{"compound": "AuIn2NiPd", "space_group": "#156", "system": "(11-20) facet, 4.4 Å thick layer", "method": "DFT-r2SCAN", "mean distance to the nearest neighbour [Å]": 2.623, "distance between the film's outermost nuclei [Å]": 2.734, "shortest distance between two atoms [Å]": 2.522}
{"compound": "Ni2W", "space_group": "#191", "method": "DFT-PBEsol", "density of states within about 0.2 eV of the Fermi level [states/eV per atom]": 0.764, "mean Fermi velocity [10⁵ m/s]": 4.343, "shear modulus (Hill average) [GPa]": 111.7, "Young's modulus (Hill average) [GPa]": 295.9, "elastic constant C11 [GPa]": 466.6, "elastic constant C12 [GPa]": 223.7}
{"compound": "Hf2S5Se3Ti2", "space_group": "#156", "system": "Lu_{Hf} defect (site 1 of 2), site fraction 1/8", "method": "DFT-PBEsol", "remark": "doubtful: it includes the strain energy of another functional's geometry", "substitution energy [eV]": 0.21}
{"compound": "IrMnTaTi", "system": "(110)-oriented film, approx. thickness 9 Å, Co instead of the outermost Ir", "method": "DFT-PBEsol", "work function [eV]": 4.49}
{"compound": "Ga4TaZn2", "space_group": "#139", "system": "Tl_{Ga} defect, site fraction 1/16", "method": "DFT-PBEsol", "density of states within about 0.4 eV of the Fermi level [states/eV per atom]": 0.367}
{"compound": "LaSiZn", "space_group": "#109", "system": "(110) facet, 7.5 Å thick layer", "method": "DFT-r2SCAN", "work function [eV]": 3.37}
{"compound": "AlGa3Ir4", "space_group": "#123", "system": "neutral He_{i} defect, relative to the pure elements, supercell of 32 atoms", "method": "DFT-PBEsol", "formation energy [eV]": 4.78}
{"compound": "Ta8V", "space_group": "#139", "method": "DFT-r2SCAN", "lattice constant a [Å]": 9.819, "lattice constant c [Å]": 3.277, "density [g/cm³]": 15.75, "mean distance to the nearest neighbour [Å]": 2.800, "shortest distance between two atoms [Å]": 2.779}